Computed values

Na$_{3}$ZrN$_{2}$ [P$\bar{3}$m1, no. 164] by r²SCAN -> average volume per atom 19.8 Å³/atom
SrCaS$_{4}$ [I422, no. 97] by a calculation of effective masses (r2SCAN on HSE06+D3's structure, without spin-orbit coupling) -> minimum eigenvalue of the hole effective-mass tensor 0.36 m0, m$_{h}$* along the heaviest direction 2.01 m0, vertical energy spacing from the valence band edge to the next band below 1.35 eV, minimum energy separation to the next conduction band for states near the CBM 0.50 eV, minimum energy spacing between the highest and second-highest valence bands near the band edge 1.23 eV
Li$_{3}$Ge$_{4}$Cl$_{11}$ [C2, no. 5] by r2SCAN+D4 -> total magnetic moment per atom 0.00 μB per atom
CuZn$_{2}$AlS$_{4}$ [I$\bar{4}$2m, no. 121], temperature: 300, bands: hse06, carriers: holes, doping: 19 by derived from HSE06 and from r2SCAN's bands fitted to HSE06's (with spin-orbit coupling) -> computed band gap with SOC 3.01 eV